{"formula": "Hf2VSnS8", "sg": "No. 10", "xc": "rVV10", "bulk modulus [GPa]": 38}
{"formula": "TiV2N (100)", "sg": "No. 129", "case": "9.0 Å film", "xc": "PET-MAD-S 1.6 (machine-learned potential)", "surface energy [J/m2]": 2.96}
{"formula": "InAl3P2Sb2", "sg": "No. 35", "case": "Al_In⁰ defect, 32-atom cell, from the pure elements", "xc": "mBEEF", "remark": "doubtful: it includes the strain energy of another functional's geometry", "formation energy [eV]": -0.56}
{"formula": "AuBi", "case": "(110) film, about 10 Å thick", "xc": "r²SCAN", "work function [eV]": 4.55}